First-principles data

When BaSrZrTiO6 (Pmm2) (+3% biaxial strain in the (001) plane) is calculated with DFT (r2SCAN) (remark: doubtful), the shortest distance from O to its first shell of neighbours is 1.813 Å.
When CGe2O6 (No. 5) is calculated with DFT-PBEsol, the shortest distance from O to its first shell of neighbours is 1.394 Å and the longest distance from O to its first shell of neighbours is 1.738 Å.
When Si2CO6 (C2) is calculated with DFT-PBE, the shortest distance from O to its first shell of neighbours is 1.396 Å and the longest distance from O to its first shell of neighbours is 1.623 Å.
We ran DFT-PBEsol on monoclinic GaAlO3 (C2/m) and found that its shortest distance from O to its first shell of neighbours is 1.765 Å and its longest distance from O to its first shell of neighbours is 2.067 Å.
We ran DFT-PBE on CdZn5O6 (Cm) and found that its shortest distance from O to its first shell of neighbours is 1.971 Å and its longest distance from O to its first shell of neighbours is 2.197 Å.
We ran DFT-PBE on MgO5Zn4 (No. 8) and found that its shortest distance from O to its first shell of neighbours is 1.981 Å and its longest distance from O to its first shell of neighbours is 2.010 Å.
We ran DFT (r2SCAN) on NbO5Ta (No. 10) and found that its shortest distance from O to its first shell of neighbours is 1.921 Å and its longest distance from O to its first shell of neighbours is 2.094 Å.
When Ba3O8Ti3 (No. 12) is calculated with DFT-PBE, the shortest distance from O to its first shell of neighbours is 1.895 Å and the longest distance from O to its first shell of neighbours is 2.053 Å.
We ran DFT-PBEsol on AgCu7O4 (C2/m) and found that its shortest distance from O to its first shell of neighbours is 1.814 Å and its longest distance from O to its first shell of neighbours is 1.848 Å.
When NbO4Y (No. 13) is calculated with DFT-PBE, the shortest distance from O to its first shell of neighbours is 1.867 Å and the longest distance from O to its first shell of neighbours is 1.979 Å.
When ice VIII (H2O) is calculated with PBE+D3(BJ) (remark: doubtful), the shortest distance from O to its first shell of neighbours is 0.991 Å and the longest distance from O to its first shell of neighbours is 0.991 Å.
When GeO8Si2Sn (No. 5) is calculated with DFT-PBEsol, the shortest distance from O to its first shell of neighbours is 1.629 Å and the longest distance from O to its first shell of neighbours is 1.744 Å.
We ran DFT (r2SCAN) on LaYO3 (C2/m) and found that its shortest distance from O to its first shell of neighbours is 2.170 Å and its longest distance from O to its first shell of neighbours is 3.035 Å.
When O4SiTi (No. 5) is calculated with DFT-PBEsol, the shortest distance from O to its first shell of neighbours is 1.612 Å and the longest distance from O to its first shell of neighbours is 1.801 Å.
We ran DFT-PBEsol on LuO7Si2Y (No. 5) and found that its shortest distance from O to its first shell of neighbours is 1.633 Å and its longest distance from O to its first shell of neighbours is 1.642 Å.
We ran DFT-PBEsol on monoclinic CdH2O2 (under uniaxial strain of -1% in the [100] direction) (remark: doubtful) and found that its shortest distance from O to its first shell of neighbours is 0.987 Å.